Li4NH in I41/a, (110) surface, 6.8 Å film
functional: LAK
remark: doubtful: it includes the strain energy of another functional's geometry
γ_surf: 0.83 J/m²

Li5Sn2 in R-3m, (0001) surface, 19.8 Å film
functional: MACE-MPA-0 (machine-learned potential)
γ_surf: 0.64 J/m²

trigonal TiWC(11-20) in P3m1, trigonal, 7.5 Å thick film
functional: DFT (PBE)
γ_surf: 3.28 J/m²

orthorhombic VMoCo2Si2(100) in Pmn21, orthorhombic, 5.3 Å thick film
functional: MACE-MPA-0 (machine-learned potential)
γ_surf: 2.73 J/m²

tetragonal IrPd2NiGe2(001) in P-4m2, tetragonal, 6.4 Å thick film
functional: PET-OMat-S (machine-learned potential)
γ_surf: 1.08 J/m²

tetragonal GaIn2PAs2(100) in I-4m2, tetragonal, 8.4 Å thick film
functional: DFT (PBE)
γ_surf: 0.51 J/m²

rock-salt ZnO in Fm-3m, (110) surface, 6.1 Å film
functional: DFT (PBE)
γ_surf: 1.29 J/m²

rutile GeO2(100), 13.3 Å thick film
functional: PET-MAD-S 1.6+D3(BJ) (machine-learned potential)
γ_surf: 1.38 J/m²

orthorhombic Ba2Sn(010) in Pnma, orthorhombic, 5.5 Å thick film
functional: WC
remark: doubtful: it includes the strain energy of another functional's geometry
γ_surf: 0.41 J/m²

monoclinic TiGeSi(001) in C2/c, monoclinic, 4.4 Å thick film
functional: DFT (PBEsol)
remark: doubtful: it includes the strain energy of another functional's geometry
γ_surf: 1.78 J/m²

HfSnO4 in Cmmm, (010) surface, 10.2 Å film
functional: DFT (PBE)
remark: doubtful: it includes the strain energy of another functional's geometry
γ_surf: 1.27 J/m²

orthorhombic WGeSi(100) in Ibam, orthorhombic, 12.0 Å thick film
functional: r2SCAN meta-GGA
remark: doubtful: it includes the strain energy of another functional's geometry
γ_surf: 2.12 J/m²

hexagonal Ni4InSb(11-20) in P-6m2, hexagonal, 6.3 Å thick film
functional: DFT-LDA
γ_surf: 1.42 J/m²

rhombohedral ordered Ga0.8Al0.2As(11-20) in R3m, rhombohedral, 6.1 Å thick film
functional: r2SCAN meta-GGA
remark: doubtful: it includes the strain energy of another functional's geometry
γ_surf: 0.79 J/m²

L10 NiFe(110) in P4/mmm, tetragonal, 10.7 Å thick film
functional: MACE-MPA-0 (machine-learned potential)
γ_surf: 2.58 J/m²

rhombohedral CaPbS2(11-20) in R-3m, rhombohedral, 4.1 Å thick film
functional: DFT-LDA
remark: doubtful: it includes the strain energy of another functional's geometry
γ_surf: 0.56 J/m²

Heusler TiCo2Sn(110), 8.5 Å thick film
functional: DFT (PBE)
remark: doubtful: it includes the strain energy of another functional's geometry
γ_surf: 1.68 J/m²

Ga3P2As in I-4m2, (100) surface, 7.8 Å film
functional: DFT (PBEsol)
γ_surf: 0.80 J/m²

trigonal SrCd2As2(10-11) in P-3m1, trigonal, 10.2 Å thick film
functional: DFT (PBEsol)
γ_surf: 0.44 J/m²

monoclinic ordered Hf0.5Ti0.5Si(010) in P21/m, monoclinic, 5.5 Å thick film
functional: DFT-LDA
γ_surf: 2.22 J/m²

marcasite-type FeSe2 in Pnnm, (010) surface, 14.5 Å film
functional: PET-OMat-S (machine-learned potential)
γ_surf: 0.82 J/m²

monoclinic LiPS3(110) in C2/m, monoclinic, 5.6 Å thick film
functional: DFT (PBE)
γ_surf: 0.05 J/m²

CuPt-ordered AlGaAs2 in R3m, (11-20) surface, 4.0 Å film
functional: PET-OMAD-S (machine-learned potential)
γ_surf: 0.62 J/m²

hexagonal ordered Mg0.5Zn0.5Se(10-10) in P63mc, hexagonal, 7.1 Å thick film
functional: SevenNet-l3i5 (machine-learned potential)
γ_surf: 0.44 J/m²

hexagonal Mn3Ir(0001) in P63/mmc, hexagonal, 4.0 Å thick film
functional: r2SCAN meta-GGA
remark: doubtful
γ_surf: 2.77 J/m²

HfZrTiN3 in Imm2, (010) surface, 8.9 Å film
functional: SevenNet-l3i5 (machine-learned potential)
γ_surf: 1.36 J/m²

hcp Au in P63/mmc, (0001) surface, 7.2 Å film
functional: DFT (PBEsol)
remark: doubtful: the k-mesh, or the interpolation on it, may be too coarse
γ_surf: 0.95 J/m²
expt.: Au (Fm-3m): mean surface energy 1.41 J/m² (at melting point, in vacuum, zero creep)

B1 BaSe(110), 11.6 Å thick film
functional: SCAN
remark: doubtful: it includes the strain energy of another functional's geometry
γ_surf: 0.70 J/m²

InBi in F-43m, (110) surface, 9.7 Å film
functional: PW91
remark: doubtful: it includes the strain energy of another functional's geometry
γ_surf: 0.29 J/m²

orthorhombic tridymite (SiO2) in C2221, orthorhombic, (110) surface, 13.2 Å thick film
functional: DFT (PBE)
γ_surf: 1.75 J/m²
expt.: SiO2 (amorphous, fused silica): mean surface energy 0.3 J/m² (approximate, solid-vapour)

PdNiGeSi in Pmn21, (100) surface, 8.4 Å film
functional: r2SCAN meta-GGA
remark: doubtful: it includes the strain energy of another functional's geometry
γ_surf: 1.41 J/m²

monoclinic CoGe in C2/m, (100) surface, 11.3 Å film
functional: MACE-MPA-0 (machine-learned potential)
γ_surf: 1.71 J/m²